crystal, space group, functional, formation energy per atom [eV per atom]
LuNiF6, P42/mcm, PBE+U, -3.1
Hf2InC MAX phase, -, PET-OMAD-S (machine-learned potential), -0.8
monoclinic YSc6AlN8, Pm, SevenNet-l3i5 (machine-learned potential), -1.8
monoclinic TaNbSe5, Pm, DFT-PBEsol, -0.4